{"formula": "orthorhombic ordered Fe7Ga0.5Al0.5", "sg": "Cmmm", "xc": "r²SCAN", "log moment slope with log volume": 0.64, "hydrostatic bulk modulus [GPa]": 163}
{"formula": "orthorhombic Ca2Pt2ZnAl", "sg": "Ibam", "xc": "r²SCAN", "states at Fermi level with spin-orbit coupling [per eV per atom]": 0.40, "cohesive energy with spin-orbit coupling [eV/atom]": 4.15}
{"formula": "orthorhombic Y2Ag5Al5", "sg": "Pmmm", "xc": "r²SCAN", "remark": "metallic, and in good metals electrons carry most of the heat", "bulk over shear modulus": 1.71, "longitudinal sound speed [km/s]": 5.31, "transverse sound speed [km/s]": 3.05, "mean sound speed [km/s]": 3.39, "Debye temperature [K]": 379, "minimum lattice thermal conductivity [W/(m K)]": 0.90}
{"formula": "orthorhombic LaYPtAu", "sg": "Amm2", "xc": "r²SCAN", "interband ε2 (0.5 eV)": 73, "interband ε2 (0.75 eV)": 42, "interband ε2 (1 eV)": 28, "interband ε2 (1.25 eV)": 18, "interband ε2 (1.5 eV)": 15, "interband ε2 (2 eV)": 9.4}
{"formula": "monoclinic Sc6Zr2O", "sg": "C2/m", "xc": "r²SCAN", "states at the Fermi level per eV per atom of its element (Sc 3d)": 1.02, "states at the Fermi level per eV per atom of its element (Zr 4d)": 0.97, "states at the Fermi level per eV per atom of its element (O 2p)": 0.029}
{"formula": "tetragonal Ba5Ho8Mn4O21", "sg": "I4/m", "xc": "r²SCAN+U", "elastic constant (C11) [GPa]": 224, "elastic constant (C12) [GPa]": 76.8, "elastic constant (C13) [GPa]": 68.0, "elastic constant (C33) [GPa]": 282, "elastic constant (C44) [GPa]": 48.7, "elastic constant (C66) [GPa]": 56.6}
{"formula": "CaLa3In4", "sg": "P4/mmm", "xc": "r²SCAN", "hydrostatic bulk modulus [GPa]": 46.1}
{"formula": "monoclinic Zr2Ni2InSb", "sg": "Pm", "xc": "HSE", "calculated least direct gap [eV]": 0.35, "calculated band gap with spin-orbit coupling [eV]": 0.35, "calculated least direct gap with spin-orbit coupling [eV]": 0.35}
{"formula": "rhombohedral Pd3AuAl4", "sg": "R3", "xc": "r²SCAN", "resistivity times mean free path along worst axis [×10⁻¹⁶ Ω m²]": 19.7}
{"formula": "monoclinic PtSnBi3", "sg": "C2/m", "xc": "r²SCAN+rVV10", "nearest neighbours (Pt–Sn) [Å]": 2.67, "nearest neighbours (Pt–Bi) [Å]": 2.81}
{"formula": "orthorhombic Nb12Zn3Sn", "sg": "Pmmm", "xc": "r²SCAN", "nearest neighbours (Nb–Nb) [Å]": 2.49, "nearest neighbours (Nb–Zn) [Å]": 2.85, "nearest neighbours (Nb–Sn) [Å]": 2.93}
{"formula": "monoclinic Ba2PtAs2", "sg": "C2/m", "xc": "r²SCAN+rVV10", "states at Fermi level with spin-orbit coupling [per eV per atom]": 0.39}
{"formula": "cubic Cs4Ca3PuCl12", "sg": "Im-3m", "xc": "r²SCAN+U", "quadrupole coupling size (Ca) [MHz]": 0.896, "highest NQR line (Ca) [MHz]": 0.192}
{"formula": "Mg7Au2In", "sg": "I4/mmm", "xc": "r²SCAN", "states at the Fermi level [per eV per atom]": 0.33}
{"formula": "tetragonal Mg4ScS5", "sg": "I4/mmm", "xc": "r²SCAN", "elastic constant (C11) [GPa]": 166, "elastic constant (C12) [GPa]": 50.3, "elastic constant (C13) [GPa]": 41.3, "elastic constant (C33) [GPa]": 158, "elastic constant (C44) [GPa]": 46.2, "elastic constant (C66) [GPa]": 68.3}
{"formula": "trigonal Ba2SeICl", "sg": "P3m1", "xc": "r²SCAN+rVV10 shifted to the HSE06 gap", "refractive index at long wavelengths": 1.97, "electronic permittivity": 3.89, "refractive index at 589 nm": 2.04, "birefringence at long wavelengths": 0.013, "birefringence at 589 nm": 0.023, "Abbe number": 19}